Calculated properties

Formula & Space group & Theory & Energy of formation [eV per atom] & observed \\
\hline
AsH$_{3}$ & R3m, no. 160 & r2SCAN & 0.1 & - \\
SrSiH & Cmcm, no. 63 & r2SCAN+rVV10 & -0.5 & - \\
CuS & R3m & PBEsol & -0.2 & CuS (covellite, P63/mmc): formation enthalpy = -53.1 kJ/mol (298.15 K) \\
CsKSnClF$_{3}$ & C2/m, no. 12 & r2SCAN+rVV10 & -2.6 & - \\